DFT results

crystal & space group & system & measured & functional & result \\
\hline
monoclinic Cs$_{3}$S$_{2}$H & P2$_{1}$/c, #14 & - & - & r2SCAN+rVV10 & density 3.61 g/cm³; energy above competing phases 44 meV/atom; cohesive energy 2.89 eV/atom \\
CaHfO3 & R-3 & (0001) surface & - & r2SCAN & ionization potential 4.30 eV \\
MoFeB & Pnma & - & - & r2SCAN & energy of the cheapest swap of two unlike atoms 1.69 eV \\
cubic HoRa$_{2}$AsO$_{6}$ & Fm$\bar{3}$m, #225 & elements: metals & - & r2SCAN & energy of the cheapest swap of two unlike atoms 2.20 eV \\
wurtzite CdSe & P63mc & - & formation enthalpy -136 kJ/mol (hexagonal) & r2SCAN+rVV10 & formation energy -0.73 eV per atom \\
monoclinic sodium aurate & P2$_{1}$/c, #14 & - & - & r2SCAN & volume 13.8 Å³ per atom \\
tetragonal Nb$_{2}$ScO$_{6}$(100) & P4$_{2}$/mnm, #136 & - & - & r2SCAN & surface energy 0.85 J/m² \\
dolomite-type BaTi(BO3)2 & R-3 & - & - & HSE06 & calculated least direct gap 4.36 eV; density 4.16 g/cm³; energy above competing phases 1 meV/atom \\
rhombohedral Zr$_{2}$BN & R$\bar{3}$m, #166 & spin-unpolarized & - & r2SCAN & calculated band gap 0.00 eV \\
tetragonal Pt$_{4}$Pd$_{3}$Mn & I4/mmm, #139 & - & - & r2SCAN & bulk modulus 212 GPa \\
Ca2Ni12Si7 & P-6 & - & - & r2SCAN & bulk modulus 162 GPa \\
In2TeSe4 & I4/m & - & - & HSE06 & calculated least direct gap 2.20 eV; calculated band gap with spin-orbit coupling 2.04 eV \\